In3Ga3PSb5 (Pmm2) by MS-PBEl (remark: doubtful: it includes the strain energy of another functional's geometry) → ΔE_f 0.1 eV/atom
germanium monosulfide (GeS) (Pmma, orthorhombic) by MACE-MPA-0 (machine-learned potential) (remark: doubtful: it includes the strain energy of another functional's geometry) → ΔE_f -0.2 eV/atom; vs observed: GeS (Pnma): formation enthalpy -69 kJ/mol (298 K)
Bi6TeO12 (R-3, rhombohedral) by DFT-LDA (remark: doubtful: it includes the strain energy of another functional's geometry) → ΔE_f -1.5 eV/atom
Hf2PdSb3 (P-4m2, tetragonal) by HSE → ΔE_f -0.6 eV/atom
CuS (C2/m) by WC (remark: doubtful: it includes the strain energy of another functional's geometry) → ΔE_f -0.2 eV/atom; vs observed: CuS (hexagonal, P63/mmc): formation enthalpy -53 kJ/mol, or -0.275 eV/atom
Sn4C5 (C2/m, monoclinic) by SevenNet-l3i5 (machine-learned potential) → ΔE_f 1.5 eV/atom
TiMoTaC3 (C2/m) by WC (remark: doubtful: it includes the strain energy of another functional's geometry) → ΔE_f -0.6 eV/atom
SrWF6 (C2/m, monoclinic) by GGA-PBEsol → ΔE_f -2.8 eV/atom
SbSO (I4/mmm) by SevenNet-0 (machine-learned potential) → ΔE_f -0.7 eV/atom
CuGa2SbSe2 (I-4m2, tetragonal) by MS2 → ΔE_f -0.3 eV/atom
Ba2BiI (P4/mmm) by HSE (remark: doubtful: it includes the strain energy of another functional's geometry) → ΔE_f -1.5 eV/atom
La3Pd4Si4 (Immm, orthorhombic) by PET-OMAD-S (machine-learned potential) → ΔE_f -1.0 eV/atom
Mg4CuZnGa2 (R-3m, rhombohedral) by GGA-PBEsol → ΔE_f -0.1 eV/atom
Hf2ZrSiO8 (Cmm2, orthorhombic) by r²SCAN → ΔE_f -3.5 eV/atom
Ag5FI4 (I4/mmm, tetragonal) by WC → ΔE_f -0.4 eV/atom
NiRu (Pm-3m, cubic) by RPA@PBEsol (remark: doubtful: it includes the strain energy of another functional's geometry) → ΔE_f 0.3 eV/atom
Ti5Cu3Al2 (P3m1, trigonal) by mBEEF (remark: doubtful: it includes the strain energy of another functional's geometry) → ΔE_f -0.1 eV/atom
TaRh2 (Cmcm, orthorhombic) by GGA-PBEsol → ΔE_f -0.5 eV/atom
Ca2GaTaO6 (I4/m, tetragonal) by GGA-PBEsol → ΔE_f -2.9 eV/atom
HfZrSn2Se8 (P-1, triclinic) by rVV10 → ΔE_f -0.7 eV/atom
HfZr2Li3 (I4/mmm, tetragonal) by GGA-PBEsol → ΔE_f 0.4 eV/atom
MgCdHg2Se4 (P3m1, trigonal), ordered, space group P3m1, 30% unlike pairs by GGA-PBEsol → ΔE_f -0.5 eV/atom
RhNiAgRu3 (Amm2, orthorhombic) by r²SCAN → ΔE_f 0.5 eV/atom
Nb2Mo3N5 (P-6m2) by PET-OMat-S (machine-learned potential) → ΔE_f -0.7 eV/atom